Calculated properties

1. PdPt<sub>3</sub>Se<sub>4</sub>S<sub>4</sub> [#2]: PBEsol average distance between Pt and its 4 nearest neighbours 2.363 angstrom